r2SCAN run on ZnBeTe₂ (zinc beryllium telluride) (space group #115) finished: formation energy = -0.5 eV/atom